Calculated properties

Formula; Space group; Method; Remark; Result
scheelite YLiF4; -; r2SCAN meta-GGA; -; "largest phonon frequency in the Brillouin zone 587 cm-1; zone-center wavenumber ν_LO of the highest longitudinal mode 587 cm-1; centroid of the phonon DOS 292 cm-1; equivalent Debye temperature for the first phonon frequency moment 560 K; largest phonon band gap 10 cm-1; ZPVE 54.3 meV/atom"
monoclinic SnHfCa2N4; P2/m; r2SCAN meta-GGA; -; "largest phonon frequency in the Brillouin zone 640 cm-1; centroid of the phonon DOS 325 cm-1; equivalent Debye temperature for the first phonon frequency moment 623 K; largest phonon band gap 0 cm-1; ZPVE 60.4 meV/atom; isochoric specific heat capacity (298 K) 0.368 J/g·K"
Mg2MnSbO6; P1; r²SCAN+U; -; "largest phonon frequency in the Brillouin zone 737 cm-1; zone-center wavenumber ν_LO of the highest longitudinal mode 735 cm-1; centroid of the phonon DOS 393 cm-1; equivalent Debye temperature for the first phonon frequency moment 754 K; largest phonon band gap 28 cm-1; ZPVE 73.1 meV/atom"
tetragonal Al2BaS4; I422; r²SCAN+rVV10; -; "largest phonon frequency in the Brillouin zone 524 cm-1; centroid of the phonon DOS 248 cm-1; equivalent Debye temperature for the first phonon frequency moment 475 K; largest phonon band gap 28 cm-1; ZPVE 46.1 meV/atom; isochoric specific heat capacity (298 K) 0.472 J/g·K"
tetragonal GaMgN; P4/nmm; r2SCAN meta-GGA; -; "largest phonon frequency in the Brillouin zone 781 cm-1; centroid of the phonon DOS 308 cm-1; equivalent Debye temperature for the first phonon frequency moment 590 K; largest phonon band gap 167 cm-1; ZPVE 57.2 meV/atom; isochoric specific heat capacity (298 K) 0.564 J/g·K"
monoclinic La4N2S3; C2/m; r²SCAN+rVV10; -; "largest phonon frequency in the Brillouin zone 607 cm-1; zone-center wavenumber ν_LO of the highest longitudinal mode 607 cm-1; centroid of the phonon DOS 213 cm-1; equivalent Debye temperature for the first phonon frequency moment 408 K; largest phonon band gap 0 cm-1; ZPVE 39.6 meV/atom"
monoclinic AuYSrTe3; P2_1/m; r²SCAN+rVV10; -; "largest phonon frequency in the Brillouin zone 197 cm-1; zone-center wavenumber ν_LO of the highest longitudinal mode 195 cm-1; centroid of the phonon DOS 96 cm-1; equivalent Debye temperature for the first phonon frequency moment 185 K; largest phonon band gap 0 cm-1; ZPVE 17.9 meV/atom"
Zn(NO3)2; R-3; r2SCAN meta-GGA; -; "largest phonon frequency in the Brillouin zone 1485 cm-1; zone-center wavenumber ν_LO of the highest longitudinal mode 1485 cm-1; centroid of the phonon DOS 561 cm-1; equivalent Debye temperature for the first phonon frequency moment 1076 K; largest phonon band gap 424 cm-1; ZPVE 104.3 meV/atom"
monoclinic BeLiN; P2_1/c; r2SCAN meta-GGA; -; "largest phonon frequency in the Brillouin zone 1145 cm-1; zone-center wavenumber ν_LO of the highest longitudinal mode 1145 cm-1; centroid of the phonon DOS 547 cm-1; equivalent Debye temperature for the first phonon frequency moment 1050 K; largest phonon band gap 0 cm-1; ZPVE 101.8 meV/atom"
tetragonal Ni2ZrMgSb2; I-42d; r2SCAN meta-GGA; -; "largest phonon frequency in the Brillouin zone 267 cm-1; zone-center wavenumber ν_LO of the highest longitudinal mode 267 cm-1; centroid of the phonon DOS 180 cm-1; equivalent Debye temperature for the first phonon frequency moment 345 K; largest phonon band gap 0 cm-1; ZPVE 33.5 meV/atom"
tetragonal In5AgS8; P-42m; r²SCAN+rVV10; -; "largest phonon frequency in the Brillouin zone 367 cm-1; zone-center wavenumber ν_LO of the highest longitudinal mode 358 cm-1; centroid of the phonon DOS 189 cm-1; equivalent Debye temperature for the first phonon frequency moment 363 K; largest phonon band gap 34 cm-1; ZPVE 35.2 meV/atom"
orthorhombic BaH2; -; r2SCAN meta-GGA; -; "largest phonon frequency in the Brillouin zone 1027 cm-1; zone-center wavenumber ν_LO of the highest longitudinal mode 1027 cm-1; centroid of the phonon DOS 501 cm-1; equivalent Debye temperature for the first phonon frequency moment 961 K; largest phonon band gap 372 cm-1; ZPVE 93.2 meV/atom"
rhombohedral VCr2ScO6; R3; r²SCAN+U; -; "largest phonon frequency in the Brillouin zone 705 cm-1; zone-center wavenumber ν_LO of the highest longitudinal mode 690 cm-1; centroid of the phonon DOS 396 cm-1; equivalent Debye temperature for the first phonon frequency moment 761 K; largest phonon band gap 11 cm-1; ZPVE 73.7 meV/atom"
triclinic GaSrS3; P-1; r2SCAN meta-GGA; -; "largest phonon frequency in the Brillouin zone 438 cm-1; centroid of the phonon DOS 196 cm-1; equivalent Debye temperature for the first phonon frequency moment 375 K; largest phonon band gap 47 cm-1; ZPVE 36.4 meV/atom; isochoric specific heat capacity (298 K) 0.448 J/g·K"
rhombohedral InSbTe2; R3m; r²SCAN+rVV10; may be too low, without LO-TO splitting; largest phonon frequency in the Brillouin zone 159 cm-1
Y2MoO6; I41/acd; r2SCAN meta-GGA; -; "largest phonon frequency in the Brillouin zone 916 cm-1; centroid of the phonon DOS 362 cm-1; equivalent Debye temperature for the first phonon frequency moment 695 K; largest phonon band gap 122 cm-1; ZPVE 67.4 meV/atom; isochoric specific heat capacity (298 K) 0.462 J/g·K"